First-principles data

We ran RPBE//rev-vdW-DF2 on CH3NC(CH3)NCH2 adsorbed on the Ru(0001) surface (remark: the same calculation in rev-vdW-DF2 missed its lab check on binding energies) and found that its harmonic Gibbs free energy of adsorption at 10 Pa and 200 °C is -0.27 eV, its harmonic Gibbs free energy of adsorption at 10 Pa and 300 °C is 0.02 eV and its harmonic Gibbs free energy of adsorption at 10 Pa and 400 °C is 0.32 eV.

When Al(C2H5)Cl2 on Al/Ir-terminated IrAl(110) is calculated with r2SCAN+rVV10//rev-vdW-DF2 (remark: the same calculation in rev-vdW-DF2 missed its lab check on binding energies), the harmonic Gibbs free energy of adsorption at 10 Pa and 200 °C is -0.88 eV, the harmonic Gibbs free energy of adsorption at 10 Pa and 300 °C is -0.60 eV and the harmonic Gibbs free energy of adsorption at 10 Pa and 400 °C is -0.33 eV.

When Al(hfac)I2 adsorbed on Al-terminated θ-CuAl2(001) (hfac: hexafluoroacetylacetonate) is calculated with optB88-vdW//rev-vdW-DF2 (remark: the same calculation in rev-vdW-DF2 missed its lab check on binding energies; an adsorbate has partly split; some starts fell apart, so it may be short-lived), the harmonic Gibbs free energy of adsorption at 10 Pa and 200 °C is -1.76 eV, the harmonic Gibbs free energy of adsorption at 10 Pa and 300 °C is -1.45 eV and the harmonic Gibbs free energy of adsorption at 10 Pa and 400 °C is -1.15 eV.

We ran r2SCAN+rVV10//rev-vdW-DF2 on the CH3NCH2 adsorbate on a Si/Ti-terminated (131) slab of C54-type TiSi2 (bulk axes a < b < c) (remark: the same calculation in rev-vdW-DF2 missed its lab check on binding energies) and found that its harmonic Gibbs free energy of adsorption at 10 Pa and 200 °C is -0.98 eV, its harmonic Gibbs free energy of adsorption at 10 Pa and 300 °C is -0.69 eV and its harmonic Gibbs free energy of adsorption at 10 Pa and 400 °C is -0.41 eV.

We ran optB88-vdW//rev-vdW-DF2 on C2H2 on Al/Co-terminated CoAl(110) (remark: the same calculation in rev-vdW-DF2 missed its lab check on binding energies) and found that its harmonic Gibbs free energy of adsorption at 10 Pa and 200 °C is -1.64 eV, its harmonic Gibbs free energy of adsorption at 10 Pa and 300 °C is -1.38 eV and its harmonic Gibbs free energy of adsorption at 10 Pa and 400 °C is -1.13 eV.

We ran r2SCAN+rVV10//rev-vdW-DF2 on Ir(Me-amd)(CO)2 adsorbed on Si-terminated IrSi(011) (axes b < a < c) (Me-amd: N,N'-dimethylacetamidinate) (remark: the same calculation in rev-vdW-DF2 missed its lab check on binding energies) and found that its harmonic Gibbs free energy of adsorption at 10 Pa and 200 °C is -2.44 eV, its harmonic Gibbs free energy of adsorption at 10 Pa and 300 °C is -2.09 eV and its harmonic Gibbs free energy of adsorption at 10 Pa and 400 °C is -1.74 eV.

We ran rev-vdW-DF2 on SiCl3F on Co/Si-terminated CoSi(100) (remark: this method missed its lab check on binding energies) and found that its harmonic Gibbs free energy of adsorption at 10 Pa and 200 °C is 0.65 eV, its harmonic Gibbs free energy of adsorption at 10 Pa and 300 °C is 0.89 eV and its harmonic Gibbs free energy of adsorption at 10 Pa and 400 °C is 1.14 eV.

When the Si-terminated TiSi(210) slab with SiI3N(CH3)2 adsorbed (bulk axes b < c < a) is calculated with r2SCAN+rVV10//rev-vdW-DF2 (remark: the same calculation in rev-vdW-DF2 missed its lab check on binding energies), the harmonic Gibbs free energy of adsorption at 10 Pa and 200 °C is 0.12 eV, the harmonic Gibbs free energy of adsorption at 10 Pa and 300 °C is 0.42 eV and the harmonic Gibbs free energy of adsorption at 10 Pa and 400 °C is 0.70 eV.

When Ir(Me-amd)(CO)2 adsorbed on Ir(111) (Me-amd: N,N'-dimethylacetamidinate) is calculated with optB88-vdW//rev-vdW-DF2 (remark: the same calculation in rev-vdW-DF2 missed its lab check on binding energies), the harmonic Gibbs free energy of adsorption at 10 Pa and 200 °C is -1.88 eV, the harmonic Gibbs free energy of adsorption at 10 Pa and 300 °C is -1.57 eV and the harmonic Gibbs free energy of adsorption at 10 Pa and 400 °C is -1.27 eV.

When MoO2F2 adsorbed on the Mo(321) surface is calculated with rev-vdW-DF2 (remark: this method missed its lab check on binding energies; some starts fell apart, so it may be short-lived), the harmonic Gibbs free energy of adsorption at 10 Pa and 200 °C is -3.76 eV, the harmonic Gibbs free energy of adsorption at 10 Pa and 300 °C is -3.47 eV and the harmonic Gibbs free energy of adsorption at 10 Pa and 400 °C is -3.19 eV.

When chlorine adatom on the aluminum-terminated Al3Ti(110) surface is calculated with rev-vdW-DF2 (remark: this method missed its lab check on binding energies), the harmonic Gibbs free energy of adsorption at 10 Pa and 200 °C is -2.73 eV, the harmonic Gibbs free energy of adsorption at 10 Pa and 300 °C is -2.53 eV and the harmonic Gibbs free energy of adsorption at 10 Pa and 400 °C is -2.33 eV.

We ran r2SCAN+rVV10//rev-vdW-DF2 on the Si-terminated HfSi(210) slab with HI adsorbed (bulk axes b < c < a) (remark: the same calculation in rev-vdW-DF2 missed its lab check on binding energies) and found that its harmonic Gibbs free energy of adsorption at 10 Pa and 200 °C is 0.31 eV, its harmonic Gibbs free energy of adsorption at 10 Pa and 300 °C is 0.53 eV and its harmonic Gibbs free energy of adsorption at 10 Pa and 400 °C is 0.75 eV.

When SiF2I2 on Si-terminated tetragonal WSi2(112) is calculated with r2SCAN+rVV10//rev-vdW-DF2 (remark: the same calculation in rev-vdW-DF2 missed its lab check on binding energies), the harmonic Gibbs free energy of adsorption at 10 Pa and 200 °C is 0.75 eV, the harmonic Gibbs free energy of adsorption at 10 Pa and 300 °C is 1.01 eV and the harmonic Gibbs free energy of adsorption at 10 Pa and 400 °C is 1.27 eV.

We ran optB88-vdW//rev-vdW-DF2 on atomic Cl adsorbed on Hf/N-terminated HfN(100) (remark: the same calculation in rev-vdW-DF2 missed its lab check on binding energies; the program warned about an electronic state) and found that its harmonic Gibbs free energy of adsorption at 10 Pa and 200 °C is -3.87 eV, its harmonic Gibbs free energy of adsorption at 10 Pa and 300 °C is -3.67 eV and its harmonic Gibbs free energy of adsorption at 10 Pa and 400 °C is -3.47 eV.

We ran RPBE//rev-vdW-DF2 on CH3NH2 adsorbed on Al-terminated Al3Ta(110) (remark: the same calculation in rev-vdW-DF2 missed its lab check on binding energies) and found that its harmonic Gibbs free energy of adsorption at 10 Pa and 200 °C is 0.64 eV, its harmonic Gibbs free energy of adsorption at 10 Pa and 300 °C is 0.88 eV and its harmonic Gibbs free energy of adsorption at 10 Pa and 400 °C is 1.12 eV.

When Al(EtCp)Cl2 adsorbed on Al/Ni-terminated NiAl(110) is calculated with rev-vdW-DF2 (remark: this method missed its lab check on binding energies), the harmonic Gibbs free energy of adsorption at 10 Pa and 200 °C is -0.40 eV, the harmonic Gibbs free energy of adsorption at 10 Pa and 300 °C is -0.12 eV and the harmonic Gibbs free energy of adsorption at 10 Pa and 400 °C is 0.14 eV.

We ran RPBE//rev-vdW-DF2 on SiH3Cl on the Ru/Si-terminated CsCl-type RuSi(110) surface (remark: the same calculation in rev-vdW-DF2 missed its lab check on binding energies; some starts fell apart, so it may be short-lived) and found that its harmonic Gibbs free energy of adsorption at 10 Pa and 200 °C is 0.27 eV, its harmonic Gibbs free energy of adsorption at 10 Pa and 300 °C is 0.52 eV and its harmonic Gibbs free energy of adsorption at 10 Pa and 400 °C is 0.77 eV.

When CO adsorbed on the Si-terminated CoSi2(111) surface is calculated with r2SCAN+rVV10//rev-vdW-DF2 (remark: the same calculation in rev-vdW-DF2 missed its lab check on binding energies), the harmonic Gibbs free energy of adsorption at 10 Pa and 200 °C is -0.57 eV, the harmonic Gibbs free energy of adsorption at 10 Pa and 300 °C is -0.33 eV and the harmonic Gibbs free energy of adsorption at 10 Pa and 400 °C is -0.10 eV.

We ran r2SCAN+rVV10//rev-vdW-DF2 on Si2Cl6 adsorbed on Si-terminated TaSi2(10-12) (remark: the same calculation in rev-vdW-DF2 missed its lab check on binding energies) and found that its harmonic Gibbs free energy of adsorption at 10 Pa and 200 °C is 0.77 eV, its harmonic Gibbs free energy of adsorption at 10 Pa and 300 °C is 1.03 eV and its harmonic Gibbs free energy of adsorption at 10 Pa and 400 °C is 1.29 eV.

When AlCl adsorbed on the Rh(111) surface is calculated with RPBE//rev-vdW-DF2 (remark: the same calculation in rev-vdW-DF2 missed its lab check on binding energies), the harmonic Gibbs free energy of adsorption at 10 Pa and 200 °C is -1.69 eV, the harmonic Gibbs free energy of adsorption at 10 Pa and 300 °C is -1.46 eV and the harmonic Gibbs free energy of adsorption at 10 Pa and 400 °C is -1.23 eV.

We ran r2SCAN+rVV10//rev-vdW-DF2 on WOI3 adsorbed on the W(110) surface (remark: the same calculation in rev-vdW-DF2 missed its lab check on binding energies; some starts fell apart, so it may be short-lived) and found that its harmonic Gibbs free energy of adsorption at 10 Pa and 200 °C is -5.25 eV, its harmonic Gibbs free energy of adsorption at 10 Pa and 300 °C is -4.94 eV and its harmonic Gibbs free energy of adsorption at 10 Pa and 400 °C is -4.62 eV.

When Al(C2H5)2(acac) adsorbed on Al-terminated RuAl(100) (acac: acetylacetonate) is calculated with rev-vdW-DF2 (remark: this method missed its lab check on binding energies), the harmonic Gibbs free energy of adsorption at 10 Pa and 200 °C is -1.11 eV, the harmonic Gibbs free energy of adsorption at 10 Pa and 300 °C is -0.76 eV and the harmonic Gibbs free energy of adsorption at 10 Pa and 400 °C is -0.42 eV.

When CH2CO adsorbed on Cu(111) is calculated with r2SCAN+rVV10//rev-vdW-DF2 (remark: the same calculation in rev-vdW-DF2 missed its lab check on binding energies), the harmonic Gibbs free energy of adsorption at 10 Pa and 200 °C is 0.59 eV, the harmonic Gibbs free energy of adsorption at 10 Pa and 300 °C is 0.81 eV and the harmonic Gibbs free energy of adsorption at 10 Pa and 400 °C is 1.03 eV.

We ran r2SCAN+rVV10//rev-vdW-DF2 on the cyclo[C(CH2)CHCHCHCH] surface species on platinum (111) (remark: the same calculation in rev-vdW-DF2 missed its lab check on binding energies) and found that its harmonic Gibbs free energy of adsorption at 10 Pa and 200 °C is -2.51 eV, its harmonic Gibbs free energy of adsorption at 10 Pa and 300 °C is -2.21 eV and its harmonic Gibbs free energy of adsorption at 10 Pa and 400 °C is -1.91 eV.